Computed values

| formula | case | method | remark | dissociation energy D_0 [eV] |
|---|---|---|---|---|
| gas-phase dissociation MoOCl(OEt)⁻ → MoCl(OEt)⁻ + O | - | ωB97M-V//ωB97X-D3(BJ) | not checked against measurements | 6.80 |
| gas-phase fragmentation of MgH⁺ to H⁺ and neutral Mg | - | ωB97M-V//ωB97X-D3(BJ) | not checked against measurements | 7.75 |
| gas-phase dissociation ZnCl2(OH2)⁻ (in loosely held pieces) → ZnCl(OH2)⁻ (as loosely held pieces) + Cl | - | ωB97M-V//ωB97X-D3(BJ) | not checked against measurements | 3.37 |
| gas-phase dissociation BCl2(OMe)⁺ → BCl(OMe)⁺ + Cl | - | ωB97M-V//ωB97X-D3(BJ) | not checked against measurements | 0.72 |
| gas-phase dissociation RuCpH(CO)2⁻ → RuH(CO)2 + Cp⁻ | - | ωB97M-V//ωB97X-D3(BJ) | not checked against measurements; the ion is at best metastable; a dipole-bound anion wouldn't show in this basis | 2.66 |
| gas-phase dissociation GaH(OEt)⁻ → GaH + OEt⁻ | - | ωB97M-V//ωB97X-D3(BJ) | not checked against measurements | 2.22 |
| gas-phase dissociation Pt(MeCp)Me3⁺ → PtMe3 + MeCp⁺ | - | ωB97M-V//ωB97X-D3(BJ) | not checked against measurements; a ground state's spin is unsure | 3.72 |
| the gas-phase dissociation W(CO)(NH3)⁺ → W(NH3) + CO⁺ | - | ωB97M-V//ωB97X-D3(BJ) | not checked against measurements | 9.80 |
| unimolecular decomposition MoSF⁻ → S + MoF⁻ in vacuum | - | ωB97M-V//ωB97X-D3(BJ) | not checked against measurements; a ground state's spin is unsure | 5.28 |
| gas-phase dissociation PdCl2(PMe3)⁺ → PdCl(PMe3) + Cl⁺ | - | ωB97M-V//ωB97X-D3(BJ) | not checked against measurements | 7.51 |
| the gas-phase dissociation In(dmae)⁺ → In⁺ + dmae | dmae: 2-dimethylaminoethoxo | ωB97M-V//ωB97X-D3(BJ) | not checked against measurements | 1.95 |
| reaction IrF6⁺(g) → IrF5(g) + F⁺(g) | - | ωB97M-V//ωB97X-D3(BJ) | not checked against measurements; includes a large, rough spin-orbit shift; far from the other functionals | 6.76 |